DFT-HSE06 gives interstitial Pd (Pd$_\text{i}$) diffusion in A-lanthanum oxide (path: the lowest for long-range travel within one plane, charge +2) (remark: not checked against measurements) a diffusion barrier of 1.74 eV.
PBEsol on r2SCAN geometries predicts that Ga diffusion by exchange with a vacancy in TiN (titanium nitride) [Fm-3m] (substituting for N, as a complex with a vacant N site) (remark: not checked against measurements; activation energies built on it missed their lab check) has a 3D migration barrier of 2.83 eV and an E$_{saddle}$,max (solute hops) − E$_{min}$ (solute–vacancy pair) of 2.33 eV.
PBEsol on r2SCAN geometries predicts that interstitial Ge (Ge$_\text{i}$) diffusion in Ni$_3$Si (trinickel silicide) [Pm-3m] (remark: not checked against measurements) has an E$_m$ in the (100) plane of 0.79 eV, a 3D migration barrier of 1.24 eV and a formation energy of the highest transition state for Ge migration, referenced to bulk Ge of 4.47 eV.
optB86b-vdW on r2SCAN geometries gives Ga diffusion by exchange with a vacancy in Mo$_3$Al [Pm-3n] (starting from Ga_Mo + V_Mo, lowest-energy pair with Ga moved to the Al site) (remark: not checked against measurements; an upper bound; activation energies built on it missed their lab check) a 3D migration barrier of 3.23 eV and an E$_{saddle}$,max (solute hops) − E$_{min}$ (solute–vacancy pair) of 1.97 eV.
DFT-r2SCAN predicts that diffusion of the pair of substitutional Co and a vacancy on Ni sites in bulk MnP-type NiSi (remark: not checked against measurements) has a migration barrier E$_m$ of 2.73 eV.
RPBE on r2SCAN geometries predicts that interstitial Mo (Mo$_\text{i}$) diffusion in Ni$_2$Si (dinickel silicide) [Pnma] (b is the shortest and c the longest lattice vector) (remark: not checked against measurements; the whole cell distorts, so it may depend on the cell's size) has an energy barrier for migration parallel to [010] of 1.86 eV, a 3D migration barrier of 2.16 eV and a formation energy of the highest transition state for Mo migration, referenced to bulk Mo of 5.23 eV.
optB86b-vdW on r2SCAN geometries gives interstitial In (In$_\text{i}$) diffusion in Ta$_2$N (ditantalum nitride) [P-31m] (remark: not checked against measurements) an E$_m$ in the (001) plane of 1.37 eV, an upper-bound activation energy for migration in three dimensions of 3.14 eV and a formation energy of the highest transition state for In migration, referenced to bulk In of 10.32 eV.
RPBE predicts that Co migration by the vacancy mechanism in Ta [Im-3m] (path: the lowest for long-range travel, on Ta's site, paired with a vacancy of Ta) has a diffusion barrier of 1.47 eV.
DFT-PBEsol predicts that diffusion of the interstitial O along the metastable form of the coincidence interface of Al3Sc(111) with N-terminated wurtzite AlN(000-1) (matched at 4:13 surface cells, rotated by 13.9°, AlN strained by 3.2% and 3.2%) (remark: the same calculation in r2SCAN missed its lab check; an idealized interface; the clean interface may be only metastable) has a barrier height for diffusive migration along [10-1] of 1.27 eV, a barrier height for diffusive migration along [-12-1] of 1.27 eV, a lowest activation energy for migration along the boundary minus that in the bulk of 0.84 eV and a migration barrier in the easiest direction minus the bulk's, plus the segregation energy of -1.20 eV.
optB86b-vdW on r2SCAN geometries predicts that vanadium diffusion by exchange with a vacancy in TiB$_2$ (titanium diboride) [P6/mmm] (substituting for Ti, as a complex with a vacant Ti site) (remark: not checked against measurements; activation energies built on it missed their lab check) has an E$_m$ in the (001) plane of 6.09 eV, an upper-bound activation energy for migration in three dimensions of 8.68 eV and an E$_{saddle}$,max (solute hops) − E$_{min}$ (solute–vacancy pair) of 6.09 eV.
optB86b-vdW on r2SCAN geometries predicts that K diffusion by exchange with a vacancy in NiSi$_2$ (nickel disilicide) [Fm-3m] (substituting for Si, as a complex with a vacant Si site) (remark: not checked against measurements; activation energies built on it missed their lab check) has a 3D migration barrier of 2.17 eV and an E$_{saddle}$,max (solute hops) − E$_{min}$ (solute–vacancy pair) of 2.17 eV.
RPBE on r2SCAN geometries predicts that Rh diffusion by exchange with a vacancy in MoP (molybdenum phosphide) [P-6m2] (substituting for Mo, as a complex with a vacant Mo site) (remark: not checked against measurements; activation energies built on it missed their lab check) has an E$_m$ in the (001) plane of 3.67 eV, an upper-bound activation energy for migration in three dimensions of 5.01 eV and an E$_{saddle}$,max (solute hops) − E$_{min}$ (solute–vacancy pair) of 1.40 eV.
PBEsol on r2SCAN geometries gives interstitial Ta (Ta$_\text{i}$) diffusion in VN (vanadium nitride) [P-6m2] (remark: not checked against measurements; a lower path may be missing) an E$_m$ in the (001) plane of 3.54 eV and a formation energy of the highest transition state for Ta migration, referenced to bulk Ta of 13.37 eV.
DFT-r2SCAN gives Cd migration by the vacancy mechanism in V2AlC [P63/mmc] (on Al's site, paired with a vacancy of Al) (remark: not checked against measurements; activation energies built on it missed their lab check) an E$_m$ in the (001) plane of 0.83 eV and an E$_{saddle}$,max (solute hops) − E$_{min}$ (solute–vacancy pair) of 0.64 eV.
DFT-r2SCAN predicts that Mo migration by the vacancy mechanism in Ni2Al3 [P-3m1] (on Al's site, paired with a vacancy of Al) (remark: not checked against measurements; activation energies built on it missed their lab check) has an E$_m$ in the (001) plane of 0.92 eV, an upper-bound activation energy for migration in three dimensions of 1.37 eV and an E$_{saddle}$,max (solute hops) − E$_{min}$ (solute–vacancy pair) of 0.92 eV.
RPBE predicts that the Si adatom on Si-terminated MnP-type PdSi(001) (ideal cut, lowest-energy termination) (remark: the same calculation in r2SCAN missed its lab check on pure metals' adatoms; its lowest form is Si vacancy plus 2 × Si adatom; a lower path may exist; a lower form of the defect may exist; may depend on the cell's size; this ideal face wouldn't be stable in equilibrium) has an E$_{m∥}$, migration barrier in the [010] direction of 1.07 eV, a migration barrier along [010] relative to the lowest metastable state on the path of 0.62 eV, a transition state energy E$_{TS}$ along [010] with the unreconstructed defect as the energy zero of 0.89 eV, an E$_{m⊥}$, migration barrier perpendicular to the [010] direction of 1.17 eV, a diffusion barrier across [010] measured from the lowest-energy metastable state on the pathway of 1.17 eV and a height of the saddle point above the unreconstructed defect for motion across [010] of 1.00 eV.
optB86b-vdW on r2SCAN geometries predicts that Zr diffusion by exchange with a vacancy in PtAl$_2$ (platinum dialuminide) [Fm-3m] (substituting for Al, as a complex with a vacant Al site) (remark: not checked against measurements; activation energies built on it missed their lab check) has a 3D migration barrier of 0.94 eV and an E$_{saddle}$,max (solute hops) − E$_{min}$ (solute–vacancy pair) of 0.60 eV.
DFT-PBEsol predicts that diffusion of the O self-interstitial along the Σ13 (510)[001] symmetric tilt grain boundary in rock-salt MgO (with charge 0) (remark: the same calculation in r2SCAN missed its lab check; not relaxed in its magnetic state; a lower path may exist) has a barrier height for diffusive migration along [001] of 1.61 eV, a lowest activation energy for migration along the boundary minus that in the bulk of 0.58 eV and a migration barrier in the easiest direction minus the bulk's, plus the segregation energy of -1.45 eV.
RPBE on r2SCAN geometries gives Cr migration by the vacancy mechanism in TiSi [Pnma] (on Ti's site, paired with a vacancy of Ti, axes b < c < a) (remark: not checked against measurements; activation energies built on it missed their lab check) an energy barrier for migration parallel to [010] of 2.95 eV, an upper-bound activation energy for migration in three dimensions of 3.38 eV and an E$_{saddle}$,max (solute hops) − E$_{min}$ (solute–vacancy pair) of 2.43 eV.
DFT-r2SCAN gives diffusion of the pair of substitutional Sb and a vacancy on Si sites in bulk tetragonal MoSi2 (remark: this method missed its lab check) a migration barrier E$_m$ of 0.97 eV.
PBEsol on r2SCAN geometries predicts that Au diffusion by exchange with a vacancy in Pd$_2$Si (palladium silicide) [P-62m] (substituting for Pd, as a complex with a vacant Pd site) (remark: not checked against measurements; activation energies built on it missed their lab check) has an energy barrier for migration parallel to [001] of 1.12 eV, an upper-bound activation energy for migration in three dimensions of 1.34 eV and an E$_{saddle}$,max (solute hops) − E$_{min}$ (solute–vacancy pair) of 0.96 eV.
optB86b-vdW on r2SCAN geometries predicts that Cr diffusion by exchange with a vacancy in Mo$_2$C (dimolybdenum carbide) [Pbcn] (substituting for Mo, with an Mo vacancy partner, cell setting a < c < b) (remark: not checked against measurements; activation energies built on it missed their lab check) has an energy barrier for migration parallel to [100] of 2.64 eV, an upper estimate of the hopping barrier for two-dimensional migration within the (010) plane of 2.68 eV, an upper-bound activation energy for migration in three dimensions of 2.69 eV and an E$_{saddle}$,max (solute hops) − E$_{min}$ (solute–vacancy pair) of 2.39 eV.
RPBE on r2SCAN geometries gives Na migration by the vacancy mechanism in Ti2AlN [P63/mmc] (on Al's site, paired with a vacancy of Al) (remark: not checked against measurements; activation energies built on it missed their lab check) an E$_m$ in the (001) plane of 0.68 eV and an E$_{saddle}$,max (solute hops) − E$_{min}$ (solute–vacancy pair) of 0.36 eV.
optB86b-vdW on r2SCAN geometries gives Ge migration by the interstitial mechanism in Mo3Si [Pm-3n] (remark: not checked against measurements; a lower path may be missing) a 3D migration barrier of 1.12 eV and a formation energy of the highest transition state for Ge migration, referenced to bulk Ge of 7.28 eV.